Simulation summary

CLi<sub>2</sub>MnO<sub>7</sub>P (P-1) by PBEsol+DMFT at 600 K, paramagnetic -> maximum DMFT instantaneous local moment √⟨m_z²⟩ 4.00 μB, largest long-time local moment (z component, paramagnetic DMFT) 3.93 μB, gap in the paramagnetic DMFT spectral function 2.0 eV